amorphous In-Ga-Zn oxide (In:Ga:Zn = 3:2:1), O atom (bonded to 2 In and 1 Ga; 3.79 Å from the defect) at an O vacancy holding one H (charge -1; as H on metal; the missing O was bonded to 1 In and 2 Ga; nearest metals Ga at 1.8 Å, In at 2.4 Å, Ga at 2.8 Å, In at 3.4 Å and Ga at 3.5 Å)
functional: HSE06 on r2SCAN geometries
remark: such values missed their lab check; a learned potential made the glass; it may ionize in a larger cell; metals trap two of the electrons, and in HSE06 such forms are almost never as stable as charge +1
¹⁷O quadrupole coupling constant (C_Q): 4.35 MHz

amorphous ternary oxide containing gallium and zinc in a mole ratio of 5 to 1, O atom (bonded to 2 Ga and 1 Zn at 1.80 to 1.92 Å), defect-free, quenched sample 3
functional: LAK on r2SCAN geometries
remark: such values missed their lab check; a learned potential made the glass
¹⁷O quadrupole coupling constant (C_Q): 4.96 MHz

amorphous In-Ga-Zn oxide (In:Ga:Zn = 1:4:1), O atom (bonded to 3 Ga; 3.21 Å from the defect) at interstitial H (charge +1; as a hydroxyl; nearest metals Zn at 2.4 Å, Ga at 2.6 Å, In at 2.7 Å, Ga at 2.9 Å and Ga at 3.3 Å)
functional: LAK on r2SCAN geometries
remark: such values missed their lab check; a learned potential made the glass
¹⁷O quadrupole coupling constant (C_Q): 5.28 MHz

amorphous In-Ga-Zn oxide (In:Ga:Zn = 2:1:2), O atom (bonded to 2 In and 1 Ga; 2.90 Å from the defect) at interstitial H (charge +1; as a hydroxyl; nearest metals In at 2.6 Å, In at 2.7 Å, Ga at 2.7 Å, In at 2.8 Å and In at 3.0 Å)
functional: r2SCAN
remark: such values missed their lab check; a learned potential made the glass
¹⁷O quadrupole coupling constant (C_Q): 4.62 MHz
quadrupolar asymmetry parameter η$_{Q}$: 0.38

amorphous ternary oxide containing indium and zinc in a mole ratio of 1 to 5, O atom (bonded to 4 Zn at 1.92 to 2.04 Å) (the higher in coupling of 2 such), defect-free, quenched sample 3
functional: LAK on r2SCAN geometries
remark: such values missed their lab check; a learned potential made the glass; the sign means little, as η is near 1
¹⁷O quadrupole coupling constant (C_Q): -1.15 MHz

amorphous In-Ga-Zn oxide (In:Ga:Zn = 2:1:3), O atom (bonded to 2 In and 2 Zn; 2.50 Å from the defect) at an O vacancy holding two H (charge +2; as one H on metal and a hydroxyl; the missing O was bonded to 4 In; nearest metals In at 2.2 Å, In at 2.2 Å, In at 2.5 Å, Zn at 3.0 Å and In at 3.1 Å)
functional: r2SCAN
remark: such values missed their lab check; a learned potential made the glass; includes a lasting rearrangement of the glass
¹⁷O quadrupole coupling constant (C_Q): -2.16 MHz
quadrupolar asymmetry parameter η$_{Q}$: 0.60

amorphous Ga2O3, O atom (bonded to 3 Ga; 2.90 Å from the defect) at an O vacancy with one H 2.9 Å away (charge -1; as H on metal; the missing O was bonded to 3 Ga; the metals nearest to the vacant site are Ga at 1.3 Å, Ga at 1.6 Å, Ga at 2.6 Å, Ga at 3.5 Å and Ga at 3.5 Å)
functional: HSE06 on r2SCAN geometries
remark: such values missed their lab check; a learned potential made the glass; metals trap two of the electrons
¹⁷O quadrupole coupling constant (C_Q): 5.37 MHz

amorphous In-Ga-Zn oxide (In:Ga:Zn = 3:1:1), O atom (bonded to 2 In and 1 Ga; 3.92 Å from the defect) at interstitial H (charge -1; as a hydroxyl; nearest metals Zn at 2.3 Å, In at 2.4 Å, In at 2.5 Å, In at 3.0 Å and In at 3.2 Å)
functional: LAK on r2SCAN geometries
remark: such values missed their lab check; a learned potential made the glass; it may ionize in a larger cell; metals trap two of the electrons, and in HSE06 such forms are almost never as stable as charge +1
¹⁷O quadrupole coupling constant (C_Q): 4.56 MHz